Simulation summary

HSE06 predicts that the point defect Ag_i in m-hafnium dioxide (charge 0, spin 1/2, about C1 symmetry, nucleus: Hf with 7 O at 2.06 to 2.27 Å and 1 Ag at 2.75 Å, 2.75 Å from the atom with the most spin) (remark: hardly checked against measurements for such a metal; this charge is never the stable one; the orbital term is left out, and may be large; the isotropic part lacks core polarization) has an isotropic hyperfine coupling constant of ¹⁷⁷Hf of 5.67 MHz and an axial part (A∥ − A_iso)/2 of the ¹⁷⁷Hf hyperfine tensor of 4.59 MHz.